According to PBE0-D3(BJ)//ωB97X-D3(BJ), the gas-phase dissociative ionization e⁻ + Nb(NMe2)3 → Nb(NMe2)2⁺ + NMe2 + 2 e⁻ (remark: not checked against measurements) has a 0 K thermochemical limit for the reaction of 8.86 eV. According to r2SCAN-D4//ωB97X-D3(BJ), the gas-phase ion-pair formation e⁻ + SnHI3 → SnHI2⁺ + I⁻ + e⁻ (remark: not checked against measurements) has a 0 K thermochemical limit for the reaction of 7.06 eV. At the ωB97M-V//ωB97X-D3(BJ) level, the gas-phase dissociative electron attachment e⁻ + SiH3Ph → SiH2Ph⁻ + H (remark: not checked against measurements) shows a 0 K thermochemical limit for the reaction of 2.32 eV. According to PBE0-D3(BJ)//ωB97X-D3(BJ), the gas-phase dissociative electron attachment e⁻ + Al(vinyl) → Al + C2H3⁻ (remark: not checked against measurements) has a 0 K thermochemical limit for the reaction of 2.77 eV. According to r2SCAN-D4//ωB97X-D3(BJ), gas-phase negative ion formation via e⁻ + CoOCl → CoCl + O⁻ (remark: not checked against measurements) has a 0 K thermochemical limit for the reaction of 3.30 eV. At the CCSD(T)//ωB97X-D3(BJ) level, electron-impact cracking of CH2FCF3 gas to CH2FCF2⁺ + F + 2e⁻ (parent molecule: 1,1,1,2-tetrafluoroethane) shows a 0 K thermochemical limit for the reaction of 13.72 eV. According to r2SCAN-D4//ωB97X-D3(BJ), dissociative electron attachment to gas-phase RuI2(CO) producing RuI2⁻ and CO (remark: not checked against measurements) has a 0 K thermochemical limit for the reaction of -0.77 eV. At the ωB97M-V//ωB97X-D3(BJ) level, the gas-phase dissociative electron attachment e⁻ + MgH(OMe) → MgH + OCH3⁻ (remark: not checked against measurements) shows a 0 K thermochemical limit for the reaction of 2.70 eV.